DFT results

When Sn3Ge5 (P3m1) (+1% biaxial strain in the (0001) plane, other dimensions held) is calculated with PBEsol0 (remark: doubtful: the step to a band edge, which was taken from another method's bands, may not hold here), the theoretical minimum vertical band gap is 0.256 eV.